## SiO2 (space group I4/mmm, tetragonal), at 9 GPa
DFT (PBEsol) results
volumetric change: -6.117 %

## In4Ga4SSe7 (space group P3m1), at 2 GPa
PBE+D3(BJ) results
volumetric change: -5.510 %

## BaTi2HfO6 (space group P4/mmm, tetragonal), at 8 GPa
DFT (r2SCAN) results
volumetric change: -3.760 %

## PtCdC2 (space group P4/nmm), at 10 GPa
DFT (PBE) results
volumetric change: -7.108 %

## Zr2Ni (space group I4/mcm, tetragonal), at 6 GPa
DFT (PBEsol) results
volumetric change: -4.199 %

## YCuOS (space group Pmm2, orthorhombic), at 15 GPa
DFT (PBEsol) results
volumetric change: -11.46 %

## InBPSb (space group R3m, rhombohedral), at 3 GPa
DFT (PBEsol) results
volumetric change: -3.549 %

## Fe5Co2PdNi2 (space group P4/mmm, tetragonal), at 4 GPa
DFT (PBE) results
volumetric change: -2.055 %

## In2AlP2As (space group P3m1), at 1 GPa
DFT (PBE) results
volumetric change: -1.547 %

## Zr3HfO8 (space group P4/mmm, tetragonal), at 3 GPa
DFT (r2SCAN) results
volumetric change: -1.123 %

## Cu3Mg2CdSb4 (space group P-42m), at 4 GPa
DFT (PBEsol) results
volumetric change: -5.848 %

## GaAl3N4 (space group P-4m2, tetragonal), at 5 GPa
DFT (PBEsol) results
volumetric change: -2.371 %

## HfSnO4 (space group P4/mmm), at 4 GPa
DFT (r2SCAN) results
volumetric change: -1.573 %

## Co4GeSi3 (space group R3, rhombohedral), at 8 GPa
DFT (LDA) results
volumetric change: -3.044 %

## CoAg2Al (space group P3m1), at 5 GPa
DFT (PBEsol) results
volumetric change: -3.500 %

## Cd2Zn3SeTe4 (space group R3m, rhombohedral), at 1.5 GPa
DFT (r2SCAN) results
volumetric change: -2.905 %

## SrSiSb (space group R3, rhombohedral), at 0.5 GPa
DFT (PBEsol) results
volumetric change: -1.163 %

## HgZnSTe (space group R3m, rhombohedral), at 6 GPa
DFT (PBE) results
volumetric change: -9.546 %

## Cu2HgSiSe4 (space group I-4, tetragonal), at 2 GPa
DFT (PBEsol) results
volumetric change: -2.647 %

## AlInAs2 (space group P-3m1), at 2 GPa
rVV10 results
volumetric change: -4.615 %

## Si3P4 (space group P63/m, hexagonal), at 4 GPa
DFT (PBE) results
volumetric change: -4.723 %

## MgCdNF (space group P3m1, trigonal), at 6 GPa
DFT (PBEsol) results
volumetric change: -6.361 %

## In3Al4P3As4 (space group R3m, rhombohedral), at 3 GPa
DFT (PBEsol) results
volumetric change: -3.880 %

## MgSnSTe (space group P4/mmm, tetragonal), at 1 GPa
DFT (PBE) results
volumetric change: -1.928 %